Formula & Symmetry & System & Theory & Remark & Result \\
\hline
M'-YTaO4 & P2/c & Sc substituting for Ta, 1 in 4 & PBEsol & - & M$_{tot}$ per cell 2 μ_B; largest local spin magnetic moment μ$_{spin}$ 0.517 μ_B \\
Co$_2$NiCuAl$_4$ & #123 & neutral V$_{\mathrm{Ni}}$ defect, periodic cell with 32 atoms & BEEF-vdW & doubtful & M$_{tot}$ per cell 3.721 μ_B \\
Sc2O2ClBr & - & Te substituting for Br in a sheet, 1 in 4 & MS-PBEl & - & M$_{tot}$ per cell 1 μ_B; largest local spin magnetic moment μ$_{spin}$ 0.452 μ_B \\
Al$_2$SnWO$_8$ & #8 & neutral Al$_{\mathrm{i}}$ defect, periodic cell with 36 atoms & LDA & doubtful & M$_{tot}$ per cell 0.000 μ_B; largest local spin magnetic moment μ$_{spin}$ 0.001 μ_B \\
MgPSe$_3$ & - & Bi$_{\mathrm{Se}}$ defect in a sheet, 1-in-24 replacement & rev-vdW-DF2 & - & M$_{tot}$ per cell 1 μ_B; largest local spin magnetic moment μ$_{spin}$ 0.428 μ_B \\
Na$_2$AgSbCl$_6$ & #146 & Mn$_{\mathrm{Ag}}$ defect, 1-in-4 replacement & r2SCAN & - & M$_{tot}$ per cell 4 μ_B; largest local spin magnetic moment μ$_{spin}$ 4.421 μ_B \\
Cs2Cu2SSe & Amm2 & neutral Cu-on-S antisite, 36-atom cell & MS-B86bl & - & M$_{tot}$ per cell 1 μ_B; largest local spin magnetic moment μ$_{spin}$ 0.128 μ_B \\
HfO2 & P42/nmc & W substituting for Hf, 6.25% W & SOGGA & - & M$_{tot}$ per cell 1.997 μ_B; largest local spin magnetic moment μ$_{spin}$ 1.517 μ_B \\
Ir$_4$Cu$_3$O$_{12}$ & #204 & Mn$_{\mathrm{Ir}}$ defect, 1-in-8 replacement & HSE06 & doubtful & M$_{tot}$ per cell 1.998 μ_B \\
YScAlInN$_4$ & #10 & neutral V$_{\mathrm{Sc}}$ defect, periodic cell with 32 atoms & rSCAN & - & M$_{tot}$ per cell 2.995 μ_B; largest local spin magnetic moment μ$_{spin}$ 0.314 μ_B \\
double perovskite Rb$_2$NaInF$_6$ & - & Mg$_{\mathrm{Na}}$ defect, 1-in-4 replacement & r2SCAN+rVV10 & doubtful & M$_{tot}$ per cell 0.407 μ_B; largest local spin magnetic moment μ$_{spin}$ 0.022 μ_B \\
zircon-type LaVO$_4$ & - & H$_{\mathrm{O}}$ defect, 12.5% H doping & mBJ & - & M$_{tot}$ per cell 1 μ_B; largest local spin magnetic moment μ$_{spin}$ 0.846 μ_B \\
4H-ZnS & #186 & As$_{\mathrm{Zn}}$ defect (site 2 of 2), 1-in-16 replacement & r2SCAN+rVV10 & - & M$_{tot}$ per cell 1 μ_B; largest local spin magnetic moment μ$_{spin}$ 0.370 μ_B \\
Ba$_4$GeTeI$_2$ & #10 & neutral Ge$_{\mathrm{Te}}$ defect, periodic cell with 32 atoms & PBEsol & doubtful: the moment doesn't fit the electron count, so bands are partly filled on this k-mesh & M$_{tot}$ per cell 1.675 μ_B; largest local spin magnetic moment μ$_{spin}$ 0.280 μ_B \\
WMo$_3$Se$_4$Te$_4$ & - & neutral Mo$_{\mathrm{Se}}$ defect (site 3 of 4) in a sheet, periodic cell with 72 atoms & HSE06 & - & M$_{tot}$ per cell 2 μ_B; largest local spin magnetic moment μ$_{spin}$ 2.002 μ_B \\
Ta$_2$O$_5$ & #65 & Mo$_{\mathrm{Ta}}$ defect, 12.5% Mo doping & MGGAC & - & M$_{tot}$ per cell 1.004 μ_B; largest local spin magnetic moment μ$_{spin}$ 0.855 μ_B \\
AgAlTe2 & I-42d & Ru substituting for Ag, 10% Ru & MS1 & - & M$_{tot}$ per cell 3 μ_B; largest local spin magnetic moment μ$_{spin}$ 2.010 μ_B \\
CaZn3F8 & Cm & neutral Zn vacancy (site 1 of 3), 36-atom cell & r2SCAN & doubtful: two programs disagree under PBEsol & M$_{tot}$ per cell 2 μ_B \\
SrV$_2$O$_5$ & #59 & Cr$_{\mathrm{V}}$ defect, 1-in-8 replacement & r2SCAN & - & M$_{tot}$ per cell 1 μ_B; largest local spin magnetic moment μ$_{spin}$ 1.661 μ_B \\
CdGa2SiO6 & P-3m1 & neutral Cd-on-Ga antisite, 40-atom cell & r2SCAN-L & doubtful & M$_{tot}$ per cell 0.375 μ_B; largest local spin magnetic moment μ$_{spin}$ 0.193 μ_B \\
ScInO$_3$ & #146 & H$_{\mathrm{O}}$ defect (site 2 of 2), 1-in-24 replacement & LDA & - & M$_{tot}$ per cell 1 μ_B; largest local spin magnetic moment μ$_{spin}$ 0.345 μ_B \\
Na$_2$CrO$_4$ & #121 & neutral V$_{\mathrm{Cr}}$ defect, periodic cell with 28 atoms & TPSS & - & M$_{tot}$ per cell 6 μ_B; largest local spin magnetic moment μ$_{spin}$ 1.225 μ_B \\
wolframite-type MgWO$_4$ & #13 & Rh$_{\mathrm{W}}$ defect, 1-in-8 replacement & vdW-DF-cx & - & M$_{tot}$ per cell 3 μ_B; largest local spin magnetic moment μ$_{spin}$ 1.226 μ_B \\
NiWO$_4$ & #13 & As$_{\mathrm{W}}$ defect, 12.5% As doping & r2SCAN & not the ground state; doubtful & M$_{tot}$ per cell 17 μ_B \\